Computed values

formula; space group; method; result
Sr2AgZn6Al; C2/m; r²SCAN; "smallest zinc–zinc separation d_min 2.54 Å; nearest-neighbour Zn–Al distance 2.57 Å; nearest-neighbour Ag–Zn distance 2.63 Å; nearest-neighbour Sr–Zn distance 3.27 Å"
PuI2Br; Immm; r²SCAN+rVV10; "nearest-neighbour Pu–Br distance 2.87 Å; nearest-neighbour Pu–I distance 3.09 Å"
MnSr2O3F; P4/nmm; r²SCAN+U; "nearest-neighbour Mn–O distance 1.91 Å; nearest-neighbour Sr–O distance 2.46 Å; nearest-neighbour Sr–F distance 2.50 Å"
Au3Sc3Sb4; I-43d; r²SCAN; "nearest-neighbour Au–Sb distance 2.73 Å; nearest-neighbour Sc–Au distance 2.95 Å"
Al2Au9Sr; I4_1/amd; r²SCAN; "nearest-neighbour Au–Al distance 2.71 Å; nearest-neighbour Sr–Au distance 3.44 Å"
Y3Fe3Bi; P63/m; r²SCAN; "smallest iron–iron separation d_min 2.36 Å; nearest-neighbour Y–Fe distance 2.86 Å; nearest-neighbour Y–Bi distance 3.25 Å"
In2MgI6; R3; r²SCAN+rVV10; "nearest-neighbour Mg–I distance 2.92 Å; nearest-neighbour In–I distance 2.94 Å"
ZnAuYLa; P4mm; r²SCAN; "nearest-neighbour Y–Au distance 3.04 Å; nearest-neighbour Y–Zn distance 3.07 Å; nearest-neighbour La–Zn distance 3.28 Å"
VCr2Te4; Cm; r²SCAN; "nearest-neighbour V–Te distance 2.71 Å; nearest-neighbour Cr–Te distance 2.72 Å"
ordered Zr0.5Ti0.5PtSn; Pm; r²SCAN; "nearest-neighbour Pt–Sn distance 2.66 Å; nearest-neighbour Ti–Pt distance 2.67 Å; nearest-neighbour Zr–Pt distance 2.72 Å"
ScPd6Au5; Immm; r²SCAN; "nearest-neighbour Pd–Au distance 2.78 Å; nearest-neighbour Sc–Pd distance 2.78 Å"
CdPuPN; R-3m; r²SCAN; "nearest-neighbour Pu–N distance 2.14 Å; nearest-neighbour Cd–P distance 2.52 Å"
AlRh2Mg; P4/mmm; r²SCAN; "nearest-neighbour Rh–Al distance 2.57 Å; nearest-neighbour Mg–Rh distance 2.68 Å"
CaRhZnGe2; I-4m2; r²SCAN; "nearest-neighbour Rh–Ge distance 2.49 Å; nearest-neighbour Zn–Ge distance 2.49 Å; nearest-neighbour Ca–Ge distance 3.18 Å"
Sc3SiC; Pm-3m; r²SCAN; "nearest-neighbour Sc–C distance 2.21 Å; nearest-neighbour Sc–Si distance 3.12 Å"
ZnTi2Ge3; Amm2; r²SCAN; "nearest-neighbour Zn–Ge distance 2.60 Å; nearest-neighbour Ti–Ge distance 2.62 Å"